DFT results

reaction of the HF2⁻ anion with YF2(H2O)–OY(OH)2(H2O) (model compound for Y2O3) that cleaves the Y–O linkage in water, explicit solvation by 3 further H2O, 1 mol dm⁻³ etchant, mechanism in which the metal first coordinates the new ligand by ωB97M-V/C-PCM//B3LYP-D4 (remark: this method missed its lab check; includes the metal's uptake of water; the metal may hold too few waters; forms with a further bridge, which can be much lower, were left out) → Gibbs free energy change ΔG on going from the separated reactants to the second TS (Y–F bond formation) at 25 °C -178.0 kJ/mol, ΔG(TS3, Y–O cleavage) vs. separated reactants at 25 °C -189.0 kJ/mol
aqueous cleavage of the Ge-O bond of Ge(GeH3)3-OH (a cluster model of germanium) by acid hydrolysis with H3O⁺, associative attack at 1 molar etchant, with 3 more water molecules included explicitly by ωB97M-V/SMD//B3LYP-D4 (remark: this method missed its lab check; the vibrations don't confirm a saddle) → free energy of the second transition state (Ge–O bond breaking and hydrogen transfer) with respect to the isolated reactants at 25 °C 32.0 kJ/mol
Ge-Ge bond-breaking attack of HF2⁻(aq) on the Ge(GeH3)(OH)F-GeH3 cluster model of germanium, associative attack at 1 molar etchant, with 3 more water molecules included explicitly by ωB97M-V/C-PCM//B3LYP-D4 (remark: this method missed its lab check; no saddle was found, so a constrained structure stands in for it) → free energy of the second transition state (Ge–Ge bond breaking) with respect to the isolated reactants at 25 °C 120.1 kJ/mol
the aqueous cleavage of the Si-N bond of Si(OSiH3)2(NH2)-NHSiH3 (a cluster model of silicon oxynitride) by H2F3⁻, 3 further explicit waters, etchant at 1 mol/L, associative path by PBE0-D3(BJ)/SMD//B3LYP-D4 (remark: this method missed its lab check; in ωB97M-V/SMD it lies below a neighboring minimum, so is no barrier from that side) → ΔG(separated reactants → TS2) at 25 °C (H transfer) -12.9 kJ/mol
aqueous cleavage of the Ge-Ge bond of Ge(OGeH3)2(GeH3)-GeH3 (a cluster model of germanium under its native oxide) by F⁻, reactants plus 3 explicit H2O, etchant conc. 1 M, direct non-adduct route by ωB97M-V/C-PCM//B3LYP-D4 (remark: this method missed its lab check; no saddle was found, so a constrained structure stands in for it; in ωB97M-V/SMD it lies below a neighboring minimum, so is no barrier from that side) → Gibbs free energy change ΔG on going from the separated reactants to the second TS (Ge–O bond formation) at 25 °C 100.1 kJ/mol
HF2⁻-induced Si–H bond rupture in SiH(SiH3)2-H (a molecular model of silicon) in aqueous media, etchant 1 mol dm⁻³, 1 additional explicit solvent water, associative mechanism by ωB97M-V/SMD//B3LYP-D4 (remark: this method missed its lab check; no saddle was found, so a constrained structure stands in for it; with so few waters the separated reactants lie too high, so the etchant seems too reactive) → ΔG(separated reactants → TS2) for Si–H bond cleavage with transfer of H at 25 °C 80.4 kJ/mol
OH⁻-induced Si–Si cleavage of Si(SiH3)(OH)2-SiH3 in water (cluster model for Si), associative attack at 1 molar etchant, with 4 more water molecules included explicitly by ωB97M-V/SMD//B3LYP-D4 (remark: this method missed its lab check; in ωB97M-V/SMD it lies below a neighboring minimum, so is no barrier from that side) → free energy of the second transition state (Si–Si bond breaking) with respect to the isolated reactants at 25 °C 8.7 kJ/mol
Zr-O bond-breaking reaction in wet etching of Zr silicate by aqueous HCl (cluster model Zr(OH)3-OSi(OH)3), 3 more waters included explicitly, 1 mol dm⁻³ etchant with its components already associated, metal first takes up the new ligand by r2SCAN-D4/SMD//B3LYP-D4 (remark: this method missed its lab check; includes the metal's uptake of water; the metal may hold too few waters; forms with a further bridge, which can be much lower, were left out) → TS2 free energy vs. free reactants (2 H transfers, 25 °C) -37.7 kJ/mol
cleavage of the Si(OH)-Si backbond by NH2O⁻ in water at a corner of the H-capped Si10 cage model of Si(111), associative attack at 1 molar etchant, with 3 more water molecules included explicitly by PBE0-D3(BJ)/SMD//B3LYP-D4 (remark: this method missed its lab check; no saddle was found, so a constrained structure stands in for it) → free energy of the second transition state (Si–Si bond breaking) with respect to the isolated reactants at 25 °C 24.3 kJ/mol
Si-O bond-breaking step in the wet etch of Si(CH3)(OH)2-OSi(OH)3 (low-k organosilicate glass cluster model) by aqueous HF with H3PO4, with 3 extra water molecules treated explicitly, 1 mol L⁻¹ preassembled etchant, via an associative pathway by LC-ωPBE-D3(BJ)/SMD//B3LYP-D4 (remark: this method missed its lab check; in ωB97M-V/SMD it lies below a neighboring minimum, so is no barrier from that side) → free energy of the second transition state (Si–O bond breaking and hydrogen transfer) with respect to the isolated reactants at 25 °C 54.8 kJ/mol
the aqueous cleavage of the Si-Cl bond of Si(SiH3)3-Cl (a cluster model of silicon after a halogen's etch) by HF, 1 further explicit water, etchant at 1 mol/L, associative path by LC-ωPBE-D3(BJ)/SMD//B3LYP-D4 (remark: this method missed its lab check; no saddle was found, so a constrained structure stands in for it; in ωB97M-V/SMD it lies below a neighboring minimum, so is no barrier from that side) → Gibbs energy of the Si–Cl cleavage transition state (TS2) at 25 °C measured from the reactants at infinite separation 49.1 kJ/mol
the aqueous cleavage of the W-N bond of WO2(OH)-NHWO2OH (a cluster model of the oxidised surface of a nitride of W) by HF, 3 further explicit waters, etchant at 1 mol/L, a path on which the metal first binds the new group by ωB97M-V/C-PCM//B3LYP-D4 (remark: this method missed its lab check; in ωB97M-V/SMD it lies below a neighboring minimum, so is no barrier from that side; includes the metal's uptake of water; the metal may hold too few waters; forms with a further bridge, which can be much lower, were left out) → free energy of the second transition state (W–N bond breaking and hydrogen transfer) with respect to the isolated reactants at 25 °C -63.9 kJ/mol
aqueous cleavage of the Si-N bond of Si(OSiH3)(NH2)2-NHSiH3 (a cluster model of silicon oxynitride) by HO2⁻ (keeping its O-O bond), associative attack at 1 molar etchant, with 3 more water molecules included explicitly by LC-ωPBE-D3(BJ)/SMD//B3LYP-D4 (remark: this method missed its lab check; in ωB97M-V/SMD it lies below a neighboring minimum, so is no barrier from that side) → ΔG(separated reactants → TS2) at 25 °C (H transfer) 41.7 kJ/mol
wet chemical oxidation of the In-P bond in InP (cluster model In(OH)2(H2O)-PH2) by aqueous Br2, reactants plus 3 explicit H2O, etchant conc. 1 M, multistep oxidative route by ωB97M-V/C-PCM//B3LYP-D4 (remark: this method missed its lab check; no saddle was found, so a constrained structure stands in for it; in ωB97M-V/SMD it lies below a neighboring minimum, so is no barrier from that side; includes the metal's uptake of water; the metal may hold too few waters) → Gibbs free energy change ΔG on going from the separated reactants to the second TS (P–Br bond formation) at 25 °C -180.3 kJ/mol
GeH(GeH3)(OH)-GeH3/H2O etch reaction (germanium cluster model, Ge-Ge bond breaking, H3PO4-assisted, aqueous), reactants plus 3 explicit H2O, etchant conc. 1 M, direct non-adduct route by ωB97M-V/SMD//B3LYP-D4 (remark: this method missed its lab check; in ωB97M-V/SMD it lies below a neighboring minimum, so is no barrier from that side) → ΔG(separated reactants → TS2) at 25 °C (H transfer) 142.2 kJ/mol
water-induced Si–C bond rupture in a low-κ organosilicate modeled as a Si(CH3)(OH)2-CH3 cluster in aqueous solution, 3 extra explicit water molecules, water only, dissociative route by ωB97M-V/SMD//B3LYP-D4 (remark: this method missed its lab check; no saddle was found, so a constrained structure stands in for it) → Gibbs free energy change ΔG on going from the separated reactants to the second TS (Si–O bond formation) at 25 °C 114.7 kJ/mol
the aqueous cleavage of the Si-Sb bond of Si(OH)3-SbH2 (a cluster model of antimony-doped silicon) by HF2⁻, 3 further explicit waters, etchant at 1 mol/L, associative path by LC-ωPBE-D3(BJ)/SMD//B3LYP-D4 (remark: this method missed its lab check; in ωB97M-V/SMD it lies below a neighboring minimum, so is no barrier from that side) → Gibbs energy of the Si–Sb cleavage transition state (TS2) at 25 °C measured from the reactants at infinite separation 39.5 kJ/mol
the aqueous cleavage of the Al-O bond of Al(OH)F(H2O)-OAl(OH)2(H2O) (a cluster model of Al2O3) by HCl, 3 further explicit waters, etchant at 1 mol/L, its parts already together, a path on which the metal first binds the new group by PBE0-D3(BJ)/SMD//B3LYP-D4 (remark: this method missed its lab check; includes the metal's uptake of water; the metal may hold too few waters; forms with a further bridge, which can be much lower, were left out) → Gibbs energy of the Al–O cleavage transition state (TS2) at 25 °C measured from the reactants at infinite separation 9.6 kJ/mol
the aqueous oxidation of the Si-P bond of SiH2(OH)-PH2 (a cluster model of phosphorus-doped silicon) by H2O2, 3 further explicit waters, etchant at 1 mol/L, multistep oxidation by ωB97M-V/C-PCM//B3LYP-D4 (remark: this method missed its lab check; in ωB97M-V/SMD it lies below a neighboring minimum, so is no barrier from that side) → TS2 free energy vs. free reactants (2 H transfers, 25 °C) 82.6 kJ/mol
aqueous cleavage of the Si-H bond of SiH(NH2)2-H (a cluster model of hydrogen-rich nitride or polysilazane) by water, associative route in pure H₂O, 3 explicit waters in addition to the reactants by r2SCAN-D4/SMD//B3LYP-D4 (remark: this method missed its lab check; in ωB97M-V/SMD it lies below a neighboring minimum, so is no barrier from that side) → TS2 free energy vs. free reactants (2 H transfers, 25 °C) 28.8 kJ/mol
hydrolysis of the silicon-oxygen (Si-O) bond of the SiO2 model cluster Si(OSiH3)3-OH in water, promoted by NH4⁺, associative attack at 1 molar etchant, with 3 more water molecules included explicitly by r2SCAN-D4/SMD//B3LYP-D4 (remark: this method missed its lab check; in ωB97M-V/SMD it lies below a neighboring minimum, so is no barrier from that side) → free energy of the second transition state (Si–O bond breaking and hydrogen transfer) with respect to the isolated reactants at 25 °C 71.2 kJ/mol
Si-O bond breaking by H3PO4 (aqueous, SiO_xN_y cluster model Si(OSiH3)2(NH2)-OSiH3), associative attack at 1 molar etchant, with 3 more water molecules included explicitly by LC-ωPBE-D3(BJ)/SMD//B3LYP-D4 (remark: this method missed its lab check; no saddle was found, so a constrained structure stands in for it) → free energy of the second transition state (Si–O bond breaking and hydrogen transfer) with respect to the isolated reactants at 25 °C 25.8 kJ/mol
attack by H2O2, with retention of its O–O bond, that ruptures the Sc–O bond of a ScF2(H2O)-OSc(OH)2(H2O) cluster representing Sc2O3 in aqueous medium, explicit solvation by 3 further H2O, 1 mol dm⁻³ etchant, mechanism in which the metal first coordinates the new ligand by PBE0-D3(BJ)/SMD//B3LYP-D4 (remark: this method missed its lab check; in ωB97M-V/SMD it lies below a neighboring minimum, so is no barrier from that side; includes the metal's uptake of water; the metal may hold too few waters; forms with a further bridge, which can be much lower, were left out) → ΔG(separated reactants → TS2) at 25 °C (H transfer) -66.8 kJ/mol, ΔG‡ for H transfer via TS3 measured from the separated reactants at 25 °C -79.9 kJ/mol
the aqueous cleavage of the Si-Si bond of Si(OH)3-Si(GeH3)3 (a cluster model of SiGe) by HF2⁻, 3 further explicit waters, etchant at 1 mol/L, associative path by ωB97M-V/SMD//B3LYP-D4 (remark: this method missed its lab check; the vibrations don't confirm a saddle) → free energy of the second transition state (Si–Si bond breaking) with respect to the isolated reactants at 25 °C 35.7 kJ/mol